DFT results

When LiYCl4 (space group I41/a) is calculated with r²SCAN+D4, the crystal density is 2.95 g/cm3 and the decomposition energy (negative if stable) is 0 meV per atom.
When SrIr2Si2 (space group I4/mmm) is calculated with DFT (r2SCAN), the E_form is -1.0 eV per atom.
We ran DFT (r2SCAN) on thallous thiocyanate (space group R3m) and found that its computed minimum direct energy gap is 3.62 eV.
When IrAs3 (space group Im-3) is calculated with hybrid DFT (HSE06), the computed minimum direct energy gap is 0.80 eV.
We ran r²SCAN+rVV10 on orthorhombic lithium selenoindate and found that its average volume per atom is 26 Å3/atom.
We ran DFT (r2SCAN) on ZnMnCaP2 (space group P21/m) and found that its electron density-of-states effective mass is 1.53 mₑ, its smallest principal value of the conduction-band effective mass tensor is 0.49 mₑ, its maximum directional electron effective mass is 1.33 mₑ, its energy separation to the next conduction band at the CBM is 0.00 eV, its hole DOS mass is 0.73 mₑ and its hole effective mass in the lightest direction is 0.21 mₑ.
We ran r²SCAN+rVV10 on Tl4CdI2Br4 (space group P4/mnc) and found that its crystal density is 6.88 g/cm3, its decomposition energy (negative if stable) is 17 meV per atom and its E_coh is 2.67 eV per atom.
When magnesium thioaluminate (space group R-3m) is calculated with an independent-particle absorption spectrum (r²SCAN+rVV10, shifted to HSE06's gap), the optical anisotropy Δn (589 nm) is 0.066, the n(589 nm) is 2.25 and the computed energy of the absorption threshold above the fundamental gap is 1.23 eV.